At the r²SCAN level, Ge1 O6 Ti2 (space group P4<sub>2</sub>/mnm) (remark: without LO-TO splitting) shows a highest zone-center phonon of 815 cm-1.